{"compound": "La2CuGa3Al4", "space_group": "P-4m2", "method": "r²SCAN", "absolute value of the nuclear quadrupole coupling constant of copper [MHz]": 22.0, "maximum copper nuclear quadrupole resonance (NQR) frequency [MHz]": 11.0}
{"compound": "NaLi2Ru6O12", "space_group": "P-6", "method": "r²SCAN", "product of resistivity and electron mean free path along the least favourable axis [×10⁻¹⁶ Ω m²]": 327, "transport spin polarization [%]": -35}